DFT results

Calculations on Zr3Si (P42/n, no. 86) with optB88-vdW//rev-vdW-DF2 (remark: not checked against measurements) yield a harmonic formation free energy at 200 °C of -0.530 eV/atom, a harmonic formation free energy at 300 °C of -0.528 eV/atom and a harmonic formation free energy at 400 °C of -0.525 eV/atom. Calculations on CrB-type ScSi (Cmcm, no. 63) with rev-vdW-DF2 (remark: not checked against measurements) yield a harmonic formation free energy at 200 °C of -0.835 eV/atom, a harmonic formation free energy at 300 °C of -0.831 eV/atom and a harmonic formation free energy at 400 °C of -0.827 eV/atom. Calculations on RhP3 (Im-3) with rev-vdW-DF2 (remark: not checked against measurements) yield a ΔG_f(200 °C) in the harmonic approximation, relative to solid Rh and black P of -0.569 eV/atom, a ΔG_f(300 °C) in the harmonic approximation, relative to solid Rh and black P of -0.562 eV/atom and a ΔG_f(400 °C) in the harmonic approximation, relative to solid Rh and black P of -0.556 eV/atom. Calculations on monoclinic ZrO2 (P21/c, no. 14) with r2SCAN+rVV10//rev-vdW-DF2 (remark: not checked against measurements) yield a harmonic-phonon reaction free energy for formation from solid Zr and O2 gas (200 °C, 1 bar) of -3.489 eV/atom, a harmonic-phonon reaction free energy for formation from solid Zr and O2 gas (300 °C, 1 bar) of -3.424 eV/atom and a harmonic-phonon reaction free energy for formation from solid Zr and O2 gas (400 °C, 1 bar) of -3.361 eV/atom. Calculations on TiZn16 (Cmcm, no. 63) with rev-vdW-DF2 (remark: not checked against measurements) yield a harmonic formation free energy at 200 °C of -0.048 eV/atom, a harmonic formation free energy at 300 °C of -0.047 eV/atom and a harmonic formation free energy at 400 °C of -0.045 eV/atom. With optB88-vdW//rev-vdW-DF2, we obtain for Ni2Si (Pnma, no. 62) (remark: not checked against measurements) a harmonic formation free energy at 200 °C of -0.474 eV/atom, a harmonic formation free energy at 300 °C of -0.476 eV/atom and a harmonic formation free energy at 400 °C of -0.477 eV/atom. Calculations on ZnBr2 (I41/acd, no. 142) with optB88-vdW//rev-vdW-DF2 (remark: not checked against measurements) yield a harmonic-phonon reaction free energy for formation from solid Zn and Br2 gas (200 °C, 1 bar) of -0.890 eV/atom, a harmonic-phonon reaction free energy for formation from solid Zn and Br2 gas (300 °C, 1 bar) of -0.839 eV/atom and a harmonic-phonon reaction free energy for formation from solid Zn and Br2 gas (400 °C, 1 bar) of -0.788 eV/atom. With RPBE//rev-vdW-DF2, we obtain for Ni3B (Pnma) (remark: not checked against measurements) a harmonic formation free energy at 200 °C of -0.265 eV/atom, a harmonic formation free energy at 300 °C of -0.267 eV/atom and a harmonic formation free energy at 400 °C of -0.269 eV/atom. Calculations on Ti2C (Fd-3m) with r2SCAN+rVV10//rev-vdW-DF2 (remark: not checked against measurements) yield a harmonic formation free energy at 200 °C of -0.761 eV/atom, a harmonic formation free energy at 300 °C of -0.756 eV/atom and a harmonic formation free energy at 400 °C of -0.751 eV/atom. Calculations on RuAl6 (Cmcm, no. 63) with optB88-vdW//rev-vdW-DF2 (remark: not checked against measurements; has imaginary modes) yield a harmonic formation free energy at 200 °C of -0.326 eV/atom, a harmonic formation free energy at 300 °C of -0.325 eV/atom and a harmonic formation free energy at 400 °C of -0.323 eV/atom. Calculations on Pd15P2 (R-3, no. 148) with rev-vdW-DF2 (remark: not checked against measurements; counts from a falsely ferromagnetic state of an element) yield a ΔG_f(200 °C) in the harmonic approximation, relative to solid Pd and black P of -0.255 eV/atom, a ΔG_f(300 °C) in the harmonic approximation, relative to solid Pd and black P of -0.257 eV/atom and a ΔG_f(400 °C) in the harmonic approximation, relative to solid Pd and black P of -0.260 eV/atom. With r2SCAN+rVV10//rev-vdW-DF2, we obtain for V8N (P42/mnm) (remark: not checked against measurements) a harmonic-phonon reaction free energy for formation from solid V and N2 gas (200 °C, 1 bar) of -0.324 eV/atom, a harmonic-phonon reaction free energy for formation from solid V and N2 gas (300 °C, 1 bar) of -0.308 eV/atom and a harmonic-phonon reaction free energy for formation from solid V and N2 gas (400 °C, 1 bar) of -0.292 eV/atom.